We ran HSE06 ΔSCF on r2SCAN+rVV10 geometries on a surface Zn atom (bonded to 3 O and F; 1.2 Å below the adsorbate-free surface's top heavy atom; one of 4 alike) beside reacted acetic acid (split into C2H3O2 (on Zn) and H (on F)) on fluorinated wurtzite ZnO(0001), with 5.6 bridging F per nm² (coverage 0.92 per nm²) (remark: its lab check passed, but had no case like this; the slab has an unscreened polarization field; the slab's own field lowers the top's lines by roughly 0.2 eV against the substrate's; its calibration, in a metal, may not carry over; other products may be lower) and found that its Zn 2p3/2 core ionization energy (relative to the vacuum level of the surface with no adsorbate, calibrated using one experimental peak) is 1027.32 eV.